Computed values

| compound | system | theory | remark | thermodynamic threshold energy at 0 K [eV] |
|---|---|---|---|---|
| the gas-phase ion-pair formation e⁻ + AsO2Cl → AsOCl⁺ + O⁻ + e⁻ | - | CCSD(T)//ωB97X-D3(BJ) | not checked against measurements | 12.36 |
| gas-phase dissociative ionization e⁻ + GeH2Me → GeHMe⁺ + H + 2 e⁻ | - | ωB97M-V//ωB97X-D3(BJ) | not checked against measurements | 10.65 |
| H⁺ fragment ion production via e⁻ + GeH(GeH<sub>3</sub>) → Ge(GeH<sub>3</sub>) + H⁺ + 2e⁻ in the gas phase | - | CCSD(T)//ωB97X-D3(BJ) | not checked against measurements | 16.50 |
| gas-phase dissociative ionization e⁻ + SnHMe → SnMe⁺ + H + 2 e⁻ | - | B2GP-PLYP-D3(BJ)//ωB97X-D3(BJ) | not checked against measurements | 9.22 |
| gas-phase ion-pair formation e⁻ + Ir(Me-amd)(CO) → Ir(Me-amd)⁻ (rearranged) + CO⁺ + e⁻ | Me-amd: N,N'-dimethylacetamidinato | ωB97M-V//ωB97X-D3(BJ) | not checked against measurements; includes a large, rough spin-orbit shift | 16.38 |
| SbF<sub>4</sub>⁻ formation by electron attachment to gas-phase SbF<sub>5</sub> with loss of a neutral fluorine atom | - | CCSD(T)//ωB97X-D3(BJ) | not checked against measurements | -0.11 |
| the gas-phase dissociative ionization e⁻ + SiH3SiH → SiH + SiH3⁺ + 2 e⁻ | - | CCSD(T)//ωB97X-D3(BJ) | not checked against measurements | 10.71 |
| gas-phase dissociative electron attachment e⁻ + TaCl4(OtBu) → TaCl3(OtBu) + Cl⁻ | - | B2GP-PLYP-D3(BJ)//ωB97X-D3(BJ) | not checked against measurements | 0.54 |